First-principles data

α-cristobalite SiO2 (101) with silanol number αOH = 4.9 nm⁻² (single silanols), C atom (in C3H8O2V; bonded to 3 H and C; one of 2 alike) of the adsorbed product of the step O-VO(OiPr)2* → O-VHO(OiPr)* + Me2C=O (earlier: VO(OiPr)3 binds at O-H and loses OiPr as iPrOH), coverage 0.61 per nm² by PBEsol ΔSCF on r²SCAN+rVV10 geometries (remark: its lab check passed, but had no case like this; the product may have lower forms) -> C 1s BE (vs. E_vac of the adsorbate-free surface, one-point calibration to experiment) 290.25 eV
bare (-111) surface of monoclinic ZrO2, band of the antisymmetric Si-C stretch of CH3 bonded to Si (mixed with the rock of CH3 bonded to Si; 2 modes per cell) at the reacting site after the step SiMe3(NMe2) → SiMe3* + NMe2*, 1.3 nm² cell by DFT (PBEsol) (remark: such values missed their lab check in r2SCAN+rVV10; the product may have lower forms) -> intensity-weighted harmonic frequency ΣI_iω_i/ΣI_i 658 cm^-1
aqueous HfF3-NH2, before any attack on the bond shown by the dash by ωB97M-V/SMD//B3LYP-D4 -> Wiberg bond index (WBI) for the Hf-N bond to the departing group 1.01, net atomic charge of the hafnium centre from intrinsic atomic orbitals 2.04 e, charge of the departing N atom in the intrinsic atomic orbital basis -1.00 e, HOMO energy -9.824 eV, E_LUMO (possibly a diffuse state) 0.682 eV
Si(100)-2×1 with the dangling bond of every dimer atom saturated by one Cl, etch step (*Si)2(*SiCl)SiCl + ClF(g) → (*Si)2SiClF + *SiCl2 (ClF breaking the Si-Si dimer bond), 1.18 nm² cell by HSE06-D3(BJ)//r²SCAN+rVV10 with a ωB97M-V cluster correction (remark: not checked against measurements) -> adsorption energy ΔE_ads of the unreacted species (more negative = more strongly bound) -0.11 eV
monoclinic HfO2 in P21/c, Ba on Hf's site next to F on O's site, on the O site with 3 Hf neighbours at a mean 2.08 Å, net spin 0 μB at charge +1 and 1 μB at charge 0 by HISS (remark: a lower electronic state was found; one charge is never the lowest (negative U); the carrier changes its orbital on the way; such barriers missed their lab check, and real ones can be far lower) -> Marcus barrier for electron capture in charge state +1 0.06 eV
ZnO:P (P63mc, [P] = 2.6×10²¹ cm⁻³, 6.25% of Zn sites), periodic array of neutral dopants, at the undoped r2SCAN lattice, site symmetry m, no spin-orbit coupling by LAK on r²SCAN geometries (remark: not checked against measurements; the Fermi level is uncertain) -> εF − εc 1.256 eV
fragmentation of adsorbed SiF4 into adsorbed SiF3 and one fluorine adatom on the Si-terminated (112) face of tetragonal WSi2 with silicon predeposited at an areal density of 14.5 atoms/nm², 1.24 nm² cell by RPBE//rev-vdW-DF2 (remark: an adsorbed state may be short-lived; the barrier may be far too high, as the path may not begin at the reactant's lowest pose; the search may have missed a lower arrangement of the layer; DFT didn't follow the whole path) -> ETS − EIS, with the adsorbed reactant as initial state 1.03 eV
4H-SiC:Te (P63mc, 0.781% of C sites, [Te] = 3.8×10²⁰ cm⁻³), periodic array of neutral dopants, site beside 4 Si (hexagonal), at the undoped r2SCAN lattice, site symmetry m, no spin-orbit coupling by TASK on r²SCAN geometries (remark: not checked against measurements; another form is close in energy, and other methods may prefer it) -> theoretical average second-lowest impurity-band energy in the gap above the valence-band edge 2.26 eV, theoretical minimum energy of the second-lowest defect band within the gap, measured from the valence-band edge 2.01 eV, theoretical maximum energy of the second-lowest defect band in the gap above the VBM 2.39 eV, filling of the second-lowest impurity band in the gap 100 %, share on Te of the second-lowest impurity band in the gap 5 %, weight on atoms neighboring Te of the second-lowest impurity band in the band gap 24 %
m-phase HfO2(001) contacted on both sides by TaN(001), Ta atom (bonded to 1 O at 2.02 Å and 5 N at 2.06 to 2.22 Å; bonded to the added O; 2.3 Å into the electrode from the electrode's outer plane) at interstitial O (3.4 Å into the electrode from the electrode's outer plane) in a stack by r2SCAN meta-GGA (remark: one small model of the interface; the stack has a lower, rebuilt form; includes a wider rearrangement of the stack) -> ground-state Bader charge of Ta 2.27 e
entrance-channel complex of the protolysis Al(CH3)2Cl(g) + (CH3)3CNH2(g) → Al((CH3)3CNH)(CH3)2(g) + HCl(g), singlet by ωB97M-V//ωB97X-D3(BJ) (remark: not checked against measurements) -> ΔH_298 with respect to the isolated reactants -128.4 kJ mol⁻¹
aqueous conversion of [Ge(C2O4)2(OH)(H2O)]⁻ (octahedral, singlet, ligand bound by 4 carboxyl O) to [Ge(C2O4)2(OH)]⁻ (trigonal bipyramidal, singlet, ligand bound by 4 carboxyl O), balanced by liquid water; ligand, in any protonation state: oxalate by r²SCAN-D4/SMD//B3LYP-D4 with no outer waters (remark: not checked against measurements) -> standard Gibbs energy change at 25 °C 14.0 kJ mol⁻¹
the reaction Zr(N(CH3)2)2* → Zr(N(CH3)2)* + N(CH3)2* on Al-terminated D023-ZrAl3(110) by harmonic transition-state theory on rev-vdW-DF2 (remark: this method missed its lab check on barriers; a much lower path may exist; no saddle was found on the path) -> log10 of the rate constant of the forward reaction in s⁻¹ at 200 °C 2.2, log10 of the rate constant of the forward reaction in s⁻¹ at 300 °C 4.2, log10 of the rate constant of the forward reaction in s⁻¹ at 400 °C 5.6, log10 of the reverse reaction rate per site in s⁻¹ at unit coverages and 300 °C 3.9